Calculated properties

crystal  symmetry  case  method  remark  result  measured
BaSrScSbO6  Cm  -  HSE06+BSE  -  refractive index at 589 nm including excitonic effects 2.100  -
HfIrCu  Cmcm  -2.25% biaxial strain in the (010) plane, other dimensions held  DFT-PBEsol  -  lowest optical phonon frequency at Γ (imaginary shown as negative) 85.70 1/cm  -
ZrPtAl  P6₃/mmc, hexagonal  -  DFT (LDA)  -  DOS within ~0.2 eV of E_F 0.619 states/eV per atom  -
Sc₂HfAlN  P4/mmm, tetragonal  -  DFT-r2SCAN  -  phonon-limited basal-plane resistivity at room temperature 25.74 μΩ-cm; c-axis resistivity due to electron-phonon scattering at room temperature 25.40 μΩ-cm; EPC constant λ 0.354; average distance an electron travels between collisions at room temperature 5.826 nm  -
ordered Hg₀.₅Zn₀.₅Se  R3m, rhombohedral  -  DFT-PBEsol  -  V/N 25 Å^3/atom  -
YPt3P  P4mm  -  DFT-r2SCAN  -  DOS within ~0.2 eV of E_F 0.435 states/eV per atom; polarization-averaged intraband plasma energy 4.082 eV; bare in-plane plasma frequency ω_p,ab 3.979 eV; Drude plasma frequency for light polarized along c 4.282 eV; product of resistivity and electron mean free path, averaged over directions 16.70 10⁻¹⁶ Ω m²; basal-plane resistivity scaling figure of merit (ρ_0λ) 16.83 10⁻¹⁶ Ω m²  -
PbSi5C2  Amm2  -  rSCAN  -  V/N 16 Å^3/atom  -
YBiO₂I₂  P4mm, tetragonal  -  LDA (VWN)  -  directionally averaged hole effective mass (harmonic mean) 0.618 mₑ  -
MnFeZn₄  P4/mmm, tetragonal  uniaxial [100] strain of +1.6%  DFT (LDA)  -  DOS within ~0.2 eV of E_F 0.571 states/eV per atom; spin polarization ratio near the Fermi energy -25.09 %; largest local magnetic moment (spin contribution) 2.778 μB  -
SrZnSi₂N₄  I4̄, tetragonal  -  HSE12s  -  calculated energy gap 3.3 eV  -
LaAg2Al2  I4/mmm  at 3 GPa  DFT-HSE06  without LO-TO splitting  ω_max(Γ) 361 1/cm  -
Ag2ZnSiS4  Pc  -  DD-PBE0  -  calculated minimum direct band gap 3.163 eV  optical gap 3.28 eV
RbZnAs  P4/nmm, tetragonal  -  PET-MAD-S 1.6 (machine-learned potential)  -  V/N 26 Å^3/atom  -
B₆N₂P₂SbAs  P1, triclinic  -  PET-MAD-S 1.6 (machine-learned potential)  -  compression modulus 156 GPa  -
ordered Sr₀.₅Ca₀.₅ZnCl₄  I4̄, tetragonal  sheared by +1.8% between the [001] and [110] axes  DFT-PBEsol  -  lowest optical phonon frequency at Γ (imaginary shown as negative) 59.82 1/cm; average ε_∞ 3.379; mean long-wavelength refractive index 1.838  -
ordered In₂Sb₀.₅P₀.₅Bi  I4̄, tetragonal  (001) in-plane biaxial strain of +1%  DFT-PBEsol  -  lowest optical phonon frequency at Γ (imaginary shown as negative) 29.20 1/cm  -